| formula | space group | system | method | remark | result |
|---|---|---|---|---|---|
| titanium-doped tetragonal-phase ZrO₂ (P42/nmc), doping level 9.38% of cation sites | - | σ = 0, single SQS configuration, Zr₂₉Ti₃O₆₄ | DFT (LDA) | the same calculation in r2SCAN+rVV10 missed its lab check; the cell is held, and may deform if free | mean static dielectric constant at fixed strain 41.4; minimum principal static dielectric constant (clamped, constant strain) 22.8; intermediate principal static dielectric constant (strain-clamped) 44.8; ε_max^S (static, largest principal value) 56.7 |
| Zn(C2H5)(dmap) adsorbed on Cu(111) | - | dmap: 1-dimethylamino-2-propoxide | r2SCAN+rVV10//rev-vdW-DF2 | the same calculation in rev-vdW-DF2 missed its lab check on binding energies | Gibbs free energy change on adsorption (harmonic) at 200 °C and 10 Pa -0.60 eV; Gibbs free energy change on adsorption (harmonic) at 300 °C and 10 Pa -0.32 eV; Gibbs free energy change on adsorption (harmonic) at 400 °C and 10 Pa -0.04 eV |
| initially bare GaN(10-10), after replacing 4.1 N per nm² by 3 Cl each | - | reaction N(surface) + 3/2 Cl2(g) → 3 Cl(surface) + 1/2 N2(g), 0.99 nm² cell | r2SCAN+rVV10 | not checked against measurements; a rebuilt layer, which a real surface needn't reach | average reaction energy from zero to this coverage -5.60 eV |
| monolayer NbOCl₂ in the NbOI₂ structure | - | at +2% strain along the halogen-bridged axis with the other axis held, relaxed from a polar start | DFT (r2SCAN) | not checked against measurements | Ev vs. top-surface vacuum level -6.211 eV; EC − E_vac,top -5.164 eV |
| 4H polytype of SiC (P6₃mc) with tin substituted for 2.78% of its carbon atoms (1.3×10²¹ dopants per cm³) | - | neutral dopants periodically arranged on hexagonal sites (4 Si neighbors, symmetry 3m), undoped lattice constants from r2SCAN, SOC omitted | LAK on r2SCAN geometries | not checked against measurements; another form is close in energy, and other methods may prefer it | doped-to-undoped conduction band velocity ratio at the filling level for one electron per dopant, corrected for supercell band folding 0.98; spectral weight of the unfolded conduction band at the hypothetical EF for n = N_dopant 76 %; fraction of conduction-band weight on tin at the level one electron per dopant would fill to 4.9 %; site-projected conduction-band weight (replaced atom, before doping, at the level reached with one electron per dopant) 0.7 % |
| wurtzite AlN | - | (0001) film at -2% biaxial strain, lowest unconstrained path found for polarization reversal in 48 formula units | HSE06 on r2SCAN+rVV10 geometries | not checked against measurements | polarisation switching barrier 102.7 meV per formula unit |
| an O vacancy in amorphous In-Ga-Zn oxide (In:Ga:Zn = 3:1:1) | - | 168-atom sample no. 4, Fermi level at the conduction band minimum, against ½O2 | DD-PBE0 | a learned potential made the glass; not checked against measurements; the highest saddle's energy is only estimated | E_form,min + E_mig (long-range), charge +2 3.73 eV |
| Si-terminated Mo₃Si(110) with one Si atom in the surface plane replaced by O | - | structural relaxation displaces oxygen from the site | RPBE on rescaled rev-vdW-DF2 geometries | the same calculation in rev-vdW-DF2 missed its lab check on pure metals | formation energy of substitutional O on the Si site relative to H₂O(g) − H₂(g) and Si(s) 1.79 eV; segregation energy E_seg with respect to the same type of site at a depth of 3.2 Å (negative if this site is favoured) -2.53 eV |
| polar orthorhombic (Pca21) HfO₂ with Lu on 12.5% of the cation sites and Ta on 12.5% of the cation sites | - | σ = 0, single SQS configuration, Hf₂₄Lu₄Ta₄O₆₄ | hybrid DFT (HSE06) | not checked against measurements | Hill bulk modulus, BH 204 GPa; polycrystalline shear modulus in the Hill approximation 111 GPa |
| gas-phase dissociative electron attachment e⁻ + SeMe(CF3) → Se(CF3) + CH3⁻ | - | - | r2SCAN-D4//ωB97X-D3(BJ) | not checked against measurements | thermochemical threshold at 0 K 2.77 eV |
| Te-substitutional Sb in freestanding ML 2H-MoTe₂ | - | - | rev-vdW-DF2 | - | favored charge state with the Fermi energy at the gap centre -1 e |
| gaseous CH3Cl | - | name: chloromethane | ωB97M-V//ωB97X-D3(BJ) | - | chlorine 3p content of the orbital containing the added electron in the fragmented negative ion 97 %; excess-electron orbital RMS radius, dissociated anion 1.3 Å |
| fluorite-type AuGa₂ | - | - | TASK | not checked against measurements | SF, summed over both spins 27.6 Å⁻²; average Fermi velocity 14.2 ×10⁵ m/s; density of states at the Fermi level 0.260 states/(eV atom) |
| free-standing Hf₀.₅Zr₀.₅O₂ slab (parent phase: polar orthorhombic Pca21, orientation: (001), cation layers: 6) | - | polar axis c, Hf and Zr in alternate planes, at -1.5% biaxial strain, bare, faces named by its polarization as cut | r2SCAN on r2SCAN+rVV10 geometries | not checked against measurements; the film left that phase as it relaxed, and what it became depends on the search | slab excess energy over the equally strained bulk, divided by the combined area of both faces 1.416 J/m^2; relative energy (unstrained monoclinic P21/c bulk taken as zero) 463.7 meV per cation; electron potential energy in vacuum outside the positive polar surface minus that outside the negative one 0.00 eV |
| the reaction AlHI* → AlI* + H* on Al/Co-terminated CoAl(110) | - | - | harmonic transition-state theory on r2SCAN+rVV10//rev-vdW-DF2 | the same calculation in rev-vdW-DF2 missed its lab check on barriers; the slab's lower magnetic state isn't used | log10(k_rev/s⁻¹) at 300 °C, per site at unit coverages 11.9 |
| reaction Rh(C2H4)2Cp(g) + 5/2 CH3OH(g) → Rh(s) + 2 C2H4(g) + 5/2 HCHO(g) + 5/2 C2H2(g) + 5/2 H2(g) | - | - | CCSD(T) with measured sublimation enthalpies | - | ΔH_rxn(298 K) 7.16 eV |
| H₃PO₄-assisted hydrolysis of the Si–N bond in the silicon oxynitride cluster model Si(OSiH₃)₂(NH₂)-NHSiH₃ in aqueous solution | - | explicit solvation by 3 further H2O, 1 mol dm⁻³ etchant, by an associative mechanism | ωB97M-V/SMD//B3LYP-D4 | this method missed its lab check; probably overstates the barrier, as another protonated group would leave first; ωB97M-V's Si-N barriers are far below those from measured etch rates | ΔG‡ at 25 °C (maximum rise in G from the reactants or any prior minimum) 43.9 kJ/mol; decadic logarithm of the Eyring–Polanyi rate per bond in s⁻¹ at 25 °C with etchant at 1 mol dm⁻³ 5.1; log_10 of the per-bond second-order Eyring rate constant (M⁻¹ s⁻¹) at 25 °C in the dilute limit 9.2 |
| Dy-doped antipolar orthorhombic Pbca HfO₂ with 6.25% Dy on the cation sites and 1.56% charge-compensating O vacancies on the O sites | - | σ = 0, single SQS configuration, Hf₃₀Dy₂O₆₃ | DFT-PBEsol | not checked against measurements | smallest pseudocubic lattice constant 5.024 Å; intermediate pseudocubic lattice constant 5.068 Å; long-axis lattice parameter of the pseudocubic cell 5.233 Å |
| α-quartz SiO₂ | P3₂21, trigonal | H interstitial defect (Hᵢ), chemical potentials referenced to the elemental phases | r2SCAN with HSE06 band edges | not checked against measurements | defect formation energy at mid-gap 1.06 eV; preferred defect charge q with the electron chemical potential at mid-gap 1 e |
| amorphous Ga-Zn oxide (Ga:Zn = 2:1) | - | Ga atom (neighbours O at 1.78, 1.81 and 1.83 Å; nearest metal Zn at 3.01 Å; 1.86 Å from the defect) at an O vacancy (charge +1; the missing O was bonded to 3 Ga; nearest metals Ga at 1.6 Å, Ga at 1.9 Å, Ga at 2.2 Å, Zn at 3.4 Å and Ga at 3.5 Å) | DFT (r2SCAN) | a learned potential made the glass; this form is never the stable one in HSE06 | s-like net spin within the atom's PAW radius 0.013 electrons; p contribution to the atom's net spin in its projector augmented-wave (PAW) sphere 0.034 electrons; d component of the site-projected spin magnetisation (PAW sphere) 0.013 electrons |
| bare Pt(111) | - | one impact of a neutral 6.8 eV Xe atom, incident at 30° from the normal, on a line that passes 0.39 Å from Pt at the top and 0.99 Å from Pt 2.3 Å below the top, slab at 0 K, at the moment of the greatest force on the projectile | r2SCAN molecular dynamics | one trajectory, not a mean | total force on the impinging particle 17.7 eV/Å; distance from the impinging particle to its closest platinum neighbor 2.06 Å; signed depth of the projectile from the uppermost host atom (positive downward) -1.87 Å; projectile's kinetic energy 1.58 eV |
| o-Hf₀.₅Zr₀.₅O₂(100) on a-SiO₂ | - | Hf atom (bonded to 6 O at 2.10 to 2.18 Å; 2.2 Å from the defect's centre; 4.1 Å into the orthorhombic Hf0.5Zr0.5O2 from the interface) at an O vacancy (charge +1; spin moment 1 μB; 3.0 Å into the orthorhombic Hf0.5Zr0.5O2 from the interface) in a stack | hybrid DFT (HSE06) | one small model of the interface; the alloy is an ordered stand-in | IAO atomic charge of hafnium in the electronic ground state 1.39 e |
| the gas-phase reaction Hf(CH3CH2NCH3)4 + SiH3OH → Hf(CH3CH2NCH3)3(OSiH3) + CH3CH2NHCH3 | - | second reactant: a molecular model of a lone silanol, in its smallest model; surface modeled: silica | PBE0-D3(BJ)//ωB97X-D3(BJ) | not checked against measurements | ΔHr(T = 298 K) -102.1 kJ/mol |
| second intermediate in the aqueous cleavage of the Si-O bond of Si(OH)3-OAl(OH)2(H2O) (a cluster model of a silicate of Al) by HF2⁻ | - | 3 further explicit waters, etchant at 1 mol/L, associative path; at this point: adduct | B3LYP-D4/C-PCM | - | Si–O(leaving group) distance 1.837 Å; internuclear separation R(Si–F) of the new bond 1.725 Å; bond angle between the newly attached and departing groups 177 ° |